Calculated properties

| crystal | symmetry | functional | enthalpy of formation [eV atom⁻¹] |
|---|---|---|---|
| GdCr7N16 | P-6m2 | r²SCANh | -0.09 |